Crystal & Space group & Theory & Result \\
\hline
HfGeO$_{4}$ (hafnium germanate) & P2$_{1}$/c, monoclinic & PBEsol & static dielectric constant 28 \\
Cs$_{4}$Bi$_{2}$AsCl$_{3}$ & Cm, monoclinic & MACE-MPA-0 (machine-learned potential) & mean atomic volume 49 A^3/atom \\